| Compound | Symmetry | Case | Method | Remark | Result | expt. |
|---|---|---|---|---|---|---|
| anti-CdI2-type Ti2O | P-3m1 | (10-10) surface, 12.9 Å film | PET-OMat-S (machine-learned potential) | - | γ_surf 2.14 J/m^2 | - |
| AuInSn2 | P-6m2 | - | PET-MAD-S 1.6 (machine-learned potential) | - | elastic stiffness constant C44 8.36 GPa; Poisson's ratio (Voigt–Reuss–Hill average) 0.401 | - |
| low cristobalite (SiO2) | - | (1 0 0)-oriented surface, 10.1 Å thick | MACE-MPA-0 (machine-learned potential) | - | γ_surf 1.79 J/m^2 | SiO2 (amorphous): mean surface energy = 0.259 J/m² (296 K, surface enthalpy, dried precipitated silica gel, heat of solution calorimetry) |
| GeS2 | P4_2/nmc | 2D sheet, 3 layers thick | HSE06@PBE | - | calculated minimum vertical band gap 2.505 eV | - |
| Ge2SiN4 | R3m | neutral oxygen interstitial, 28-atom supercell | PBEsol | - | greatest distance moved by any host atom 0.488 angstrom | - |
| ordered Cd0.5Hg0.5S | R3m | cadmium-site gallium, substituted fraction x = 1/7 | PBE | doubtful: it includes the strain energy of another functional's geometry | substitution energy E_sub 0.24 eV | - |
| ScGaN2 | P4/mmm | - | r2SCAN | doubtful | N(E) within ~0.4 eV of E_F 0.015 states/eV per atom | - |
| KTlTiF6 | P3m1 | - | PBEsol | - | atomic volume 15.4 Å³ per atom | - |
| BaAg2SnSe4 (0 1 0) | I222 | 3.9 Å thick | HSE06@PBE | - | valence band maximum below the vacuum level 6.35 eV | - |
| tetradymite-type Sb2SeTe2 | R-3m | sheet, 1 layer | HSE03 | - | valence band maximum below the vacuum level 5.07 eV | - |
| NiAs2O6 (11-20) | P-31m | 4.9 Å thick | PBE | - | mean NN distance 1.805 angstrom; geometric slab thickness excluding atomic radii 4.223 angstrom; minimum nearest-neighbour distance 1.721 angstrom | - |
| FeRu (0 0 1) | Fd-3m | 7.3 Å thick | PBEsol | not the ground state; doubtful | N(E) within ~0.2 eV of E_F 1.467 states/eV per atom | - |